Simulation summary

PBE+U run on LiCrW2O8 [C2/c] finished: net moment = 0.25 μB per atom
r2SCAN run on KGeVO4 [Pna21] finished: net moment = 0.29 μB per atom
PBEsol run on Fe3Mn6GeSi2 [P-3m1] finished: net moment = 0.54 μB per atom
rev-vdW-DF2 run on FeNbSe4 [P-6m2], +0.75% [11-20] uniaxial strain finished: net moment = 0.24 μB per atom
WC run on LiCo6B4 [P-6m2] finished: net moment = 0.11 μB per atom
vdW-DF run on Sr2TiRuO6 [I4/m] finished: net moment = 0.20 μB per atom
PBE run on Mo3VS5Se3 [P3m1] finished: net moment = 0.07 μB per atom
PBEsol run on TiMnO4 [Pmn2_1] (remark: not the ground state) finished: net moment = 0.50 μB per atom
PBE run on Li3MnZn2Ge2 [P-3m1] finished: net moment = 0.00 μB per atom
WC run on CaCu5-type YNi5, +3% biaxial strain in (0001), no Poisson relaxation finished: net moment = 0.24 μB per atom
PBEsol run on FePdNiPt [P4/mmm] finished: net moment = 1.13 μB per atom
r2SCAN run on double perovskite Ba2YbRuO6 (remark: 4f moments left out) finished: net moment = 0.30 μB per atom